Calculated properties

According to DD-PBE0 on HSE06 geometries, the Ge_{La}–Al_{La} complex in A-La2O3 (charge 0, spin 1/2, about C1 symmetry, nucleus: Al with 4 O at 1.77 to 1.86 Å, part of the defect, 3.21 Å from the atom with the most spin) (remark: this charge is never the stable one) has a ²⁷Al nuclear quadrupole coupling constant (NQCC) of 11.0 MHz and a Voronoi spin population of the atom of 0.005 electrons.
According to PBEsol on HSE06 geometries, Zn on Al's site next to Zn on Al's site in wurtzite AlN [P63mc] (charge -1, spin 1/2, about Cs symmetry, nucleus: Al with 4 N at 1.86 to 1.90 Å, 1.86 Å from the atom with the most spin, mean of 2 alike) has a ²⁷Al nuclear quadrupole coupling constant (NQCC) of 3.07 MHz and a Voronoi spin population of the atom of 0.001 electrons.
According to DD-PBE0 on HSE06 geometries, the V_{O}–Ga_{Al} complex in α-Al2O3 [R-3c] (charge +1, spin 1/2, about C1 symmetry, nucleus: Al with 5 O at 1.83 to 1.94 Å, 3.3 Å from the atom with the most spin) (remark: this charge is never the stable one) has a ²⁷Al nuclear quadrupole coupling constant (NQCC) of 8.53 MHz and a Voronoi spin population of the atom of 0.149 electrons.
According to HSE06, the Ta_{Hf}–Al_{Hf} complex in monoclinic HfO2 [P2_1/c] (charge -1, spin 1/2, about C1 symmetry, nucleus: Al with 6 O at 1.85 to 2.10 Å, part of the defect, 3.76 Å from the atom with the most spin) has a ²⁷Al nuclear quadrupole coupling constant (NQCC) of -2.82 MHz, an asymmetry of the EFG tensor of 0.64 and a Voronoi spin population of the atom of 0.001 electrons.
At the PBEsol on HSE06 geometries level, the Ti_{Hf}–Al_{Hf} complex in ordered Hf0.5Zr0.5O2 [Pc] (polar orthorhombic phase, Hf and Zr in alternate (001) planes, charge -2, spin 1/2, about C1 symmetry, nucleus: Al with 6 O at 1.89 to 2.10 Å, part of the defect, 3.61 Å from the atom with the most spin) shows a ²⁷Al nuclear quadrupole coupling constant (NQCC) of -6.14 MHz and a Voronoi spin population of the atom of 0.001 electrons.